First-principles data

| formula | symmetry | theory | result |
|---|---|---|---|
| WMoS4 | Cmm2 | r²SCAN+rVV10 | hole mass (along a) 0.68 m_e; hole mass (along b) 0.78 m_e; hole mass (along c) 0.89 m_e |
| Fr2LiAsO4 | Cmc21 | r2SCAN meta-GGA | hole mass (along a) 2.4 m_e; hole mass (along c) 17 m_e |
| FrSiH3 | Pnma | r2SCAN meta-GGA | hole mass (along c) 0.99 m_e; hole mass (along b) 1.1 m_e; hole mass (along a) 1.1 m_e |
| TlPmMgBr6 | P-31c | r²SCAN+rVV10 | hole mass (in the ab plane) 0.95 m_e; hole mass (along c) 0.71 m_e |
| Na2ZrGeS5 | Cmc21 | r2SCAN meta-GGA | hole mass (along a) 0.44 m_e; hole mass (along c) 36 m_e |
| K4La3PrSe8 | R-3m | r²SCAN+rVV10 | hole mass (in the ab plane) 0.81 m_e; hole mass (along c) 2.9 m_e |
| Rb2CaI2Br2 | I4/mmm | r²SCAN+rVV10 | hole mass (in the ab plane) 3.4 m_e; hole mass (along c) 1.6 m_e |
| Ca5Sn2As6 | Pbam | r²SCAN+rVV10 | hole mass (along b) 0.23 m_e; hole mass (along a) 0.57 m_e; hole mass (along c) 0.66 m_e |
| LiYb2OsO6 | P21/c | r2SCAN meta-GGA | hole mass (along b) 2.4 m_e; hole mass (at 18° from the normal to the ab plane) 8.5 m_e; hole mass (at 18° from a) 17 m_e |
| MgCrV(PO4)2F2 | P-1 | r²SCAN+U | hole mass (at 6° from b) 4.4 m_e; hole mass (at 15° from [111]) 8.0 m_e |
| C2H2BF3IN | P21/c | r²SCAN+rVV10 | hole mass (along b) 1.6 m_e; hole mass (along c) 9.9 m_e |
| NaZnAs | P4/nmm | r2SCAN meta-GGA | hole mass (in the ab plane) 0.27 m_e; hole mass (along c) 2.0 m_e |
| BaSr(SeO4)2 | R-3 | r2SCAN meta-GGA | hole mass (in the ab plane) 5.5 m_e; hole mass (along c) 4.5 m_e |
| Bi2ZnO4 | C2/m | r²SCAN+rVV10 | hole mass (along b) 1.0 m_e; hole mass (at 4° from a) 1.0 m_e; hole mass (at 4° from the normal to the ab plane) 5.8 m_e |
| MgBe2S3 | Cc | r2SCAN meta-GGA | hole mass (normal to the ab plane) 0.45 m_e; hole mass (along a) 1.9 m_e; hole mass (along b) 2.4 m_e |
| ZnTi2(PO4)3 | R-3c | r²SCAN+U | hole mass (in the ab plane) 9.9 m_e; hole mass (along c) 3.6 m_e |
| ScSe2 | P-1 | r²SCAN+rVV10 | hole mass (at 17° from [11−1]) 0.18 m_e; hole mass (at 9° from [111]) 0.89 m_e; hole mass (at 19° from the normal to the bc plane) 4.1 m_e |
| CaPt4P6 | C2/c | r2SCAN meta-GGA | hole mass (at 27° from a) 0.33 m_e; hole mass (along b) 0.39 m_e; hole mass (at 8° from [101]) 0.67 m_e |
| V4O5F7 | P1 | r²SCAN+U | hole mass (at 34° from the normal to the ac plane) 2.8 m_e; hole mass (at 36° from the normal to the ab plane) 13 m_e; hole mass (at 35° from a) 14 m_e |
| CsRbTeSe | P3m1 | r²SCAN+rVV10 | hole mass (in the ab plane) 12 m_e; hole mass (along c) 0.81 m_e |
| Ra2FeNpO6 | I4/mmm | r²SCAN+U | hole mass (in the ab plane) 1.8 m_e |
| C10H10F6N2O4 | P21/c | r²SCAN+rVV10 | hole mass (along b) 2.3 m_e; hole mass (at 21° from [101]) 3.7 m_e |
| La2H2I3Cl | P3m1 | r²SCAN+rVV10 | hole mass (in the ab plane) 1.5 m_e |
| K3CaHg2F9 | P-3m1 | r2SCAN meta-GGA | hole mass (in the ab plane) 2.1 m_e; hole mass (along c) 2.8 m_e |